DFT results

[HSE06-D3(BJ)//r2SCAN+rVV10] 3C-SiC(001)-2×1:H, neutral S atom on C's site, 1.52 nm² surface cell (remark: r2SCAN+rVV10 missed its lab check; its electronic state is in doubt): segregation energy from the eighth atomic layer to the second atomic layer (negative if favourable) = -0.19 eV, segregation energy from the eighth atomic layer to the fourth atomic layer (between the dimer rows) (negative if favourable) = 0.00 eV, segregation energy from the eighth atomic layer to the fourth atomic layer (under a dimer row) (negative if favourable) = 0.55 eV, energy of the substituent in layer 6 relative to layer 8 (negative if favourable) = 0.14 eV